{"formula": "FeZnSi2N4", "sg": "P21", "xc": "HSE", "calculated bandgap [eV]": 3.7}
{"formula": "TlO2H2F", "sg": "C2", "xc": "r²SCAN+rVV10", "E_form [eV/atom]": -1.2}
{"formula": "Zr3Ru4Al12", "sg": "Cmcm", "xc": "r²SCAN", "calculated density [g/cc]": 5.54, "decomposition energy ΔE_d (compound minus competing phases) [meV/atom]": 22, "crystal binding energy relative to isolated atoms [eV/atom]": 5.18, "DOS at E_F [per eV per atom]": 0.31}
{"formula": "ZnNiC4N4", "sg": "P42/mcm", "xc": "r²SCAN", "E_form [eV/atom]": 0.2}
{"formula": "Ti4LiS8", "sg": "F-43m", "xc": "GGA-PBEsol", "bulk modulus K [GPa]": 58}
{"formula": "Pa3BaN3Te", "sg": "P4/nmm", "xc": "r²SCAN", "E_form [eV/atom]": -1.6}
{"formula": "LaP", "sg": "P63/mmc", "case": "(10-10) surface", "xc": "r²SCAN", "specific surface energy [J/m^2]": 0.9}
{"formula": "Zn14CdMnGe16As24P8", "sg": "P1", "xc": "r²SCAN", "calculated bandgap [eV]": 0.9}
{"formula": "Ag2Sm5Sb(100)", "sg": "I4/mcm", "xc": "r²SCAN+rVV10", "specific surface energy [J/m^2]": 1.1}
{"formula": "Pt2NiTh3(311)", "sg": "Cmcm", "case": "NM calculation", "xc": "r²SCAN", "specific surface energy [J/m^2]": 1.1}
{"formula": "Co2BaSi2", "sg": "Pnma", "xc": "r²SCAN", "shear modulus μ [GPa]": 24, "Young's modulus E [GPa]": 64}
{"formula": "GaCuSiTe4", "sg": "I-4", "xc": "r²SCAN+rVV10", "E_form [eV/atom]": -0.2}